compound & space group & system & functional & result \\
\hline
In$_6$NPAs$_4$ & No. 6 & Se at the As position (Se$_{As}$) (site 2 of 4), on 1 of 8 sublattice sites & DFT-r2SCAN & lattice constant a 5.844 Å; b lattice parameter 4.182 Å; unit-cell edge length c 12.64 Å; average of the 4 shortest interatomic distances from the doping site 2.749 Å; relative change in volume per atom 1.139 % \\
Ga$_3$Al$_3$P$_5$As & No. 3 & Ge at the Al position (Ge$_{Al}$) (next to 1 As and 3 P), on 1 of 6 sublattice sites & DFT-r2SCAN & lattice constant a 5.540 Å; b lattice parameter 5.526 Å; unit-cell edge length c 8.633 Å; average of the 4 shortest interatomic distances from the doping site 2.420 Å; relative change in volume per atom 0.308 % \\
Co3Al4 & R3m & Ni substituting for Co (site 3 of 3), 16.7% Ni & DFT-PBEsol & lattice constant a 2.700 Å; unit-cell edge length c 42.96 Å; average of the 12 shortest interatomic distances from the doping site 2.582 Å; relative change in volume per atom 0.564 % \\
In$_3$AlP$_2$As$_2$ & No. 38 & N at the As position (N$_{As}$), on 1 of 8 sublattice sites & DFT-r2SCAN & lattice constant a 4.111 Å; b lattice parameter 8.252 Å; unit-cell edge length c 11.61 Å; average of the 4 shortest interatomic distances from the doping site 2.185 Å; relative change in volume per atom -3.885 % \\
Cd$_2$SnO$_4$ (cadmium tin oxide) & No. 55 & Cu at the Sn position (Cu$_{Sn}$), on 1 of 4 sublattice sites & DFT-r2SCAN & lattice constant a 5.577 Å; b lattice parameter 9.806 Å; unit-cell edge length c 3.171 Å; average of the 6 shortest interatomic distances from the doping site 1.983 Å; relative change in volume per atom -2.358 % \\
W2RuAl5 & P4/mmm & Ga substituting for Al (next to 8 Al and 4 W), 1 in 20 & DFT-r2SCAN & lattice constant a 3.795 Å; unit-cell edge length c 8.216 Å; average of the 12 shortest interatomic distances from the doping site 2.785 Å; relative change in volume per atom 0.061 % \\
Ga5AlAsSb5 & P3m1 & Cd substituting for Ga (site 2 of 5), 1 in 15 & DFT-r2SCAN & lattice constant a 4.284 Å; unit-cell edge length c 21.28 Å; average of the 4 shortest interatomic distances from the doping site 2.752 Å; relative change in volume per atom 0.754 % \\
L12 Ni$_3$Sn & No. 221 & Ag at the Sn position (Ag$_{Sn}$), on 1 of 8 sublattice sites & DFT-r2SCAN & lattice constant a 3.683 Å; average of the 12 shortest interatomic distances from the doping site 2.607 Å; relative change in volume per atom -0.397 % \\
Ir$_3$RhAl$_4$ intermetallic & No. 139 & - & DFT-r2SCAN & lattice constant a 4.228 Å; unit-cell edge length c 11.96 Å; density 12.23 g/cm^3; average nearest-neighbour interatomic distance 2.586 Å; closest atom–atom distance 2.583 Å \\
chalcopyrite ZnSnAs$_2$ & No. 122 & Ga at the Sn position (Ga$_{Sn}$), on 1 of 8 sublattice sites & DFT-r2SCAN & lattice constant a 5.820 Å; unit-cell edge length c 11.75 Å; average of the 4 shortest interatomic distances from the doping site 2.474 Å; relative change in volume per atom -1.644 % \\
SnPtS$_2$Te$_2$ & No. 44 & - & DFT-r2SCAN & lattice constant a 7.662 Å; b lattice parameter 7.844 Å; unit-cell edge length c 10.66 Å \\
Cs$_5$AuO$_2$Se & No. 123 & Zn at the Au position (Zn$_{Au}$), on 1 of 4 sublattice sites & DFT-r2SCAN & lattice constant a 5.913 Å; unit-cell edge length c 9.694 Å; average of the 2 shortest interatomic distances from the doping site 1.749 Å; relative change in volume per atom 0.404 % \\
W$_5$Cr intermetallic & No. 12 & - & DFT-r2SCAN & lattice constant a 9.865 Å; b lattice parameter 3.130 Å; unit-cell edge length c 6.254 Å; density 17.59 g/cm^3; average nearest-neighbour interatomic distance 2.683 Å; cell angle beta (conventional cell) 108.3 ° \\
Ni$_4$Cu$_4$Zn intermetallic & No. 139 & - & DFT-r2SCAN & lattice constant a 7.466 Å; unit-cell edge length c 3.578 Å; density 9.230 g/cm^3; average nearest-neighbour interatomic distance 2.452 Å; closest atom–atom distance 2.411 Å \\
SnS$_2$ (tin sulfide) & No. 141 & Lu at the Sn position (Lu$_{Sn}$), on 1 of 8 sublattice sites & DFT-PBEsol & lattice constant a 7.324 Å; unit-cell edge length c 10.42 Å; average of the 6 shortest interatomic distances from the doping site 2.665 Å; relative change in volume per atom 0.950 % \\
Ta$_5$Nb$_3$C$_2$N$_2$ & No. 156 & - & DFT-r2SCAN & lattice constant a 3.112 Å; unit-cell edge length c 19.59 Å \\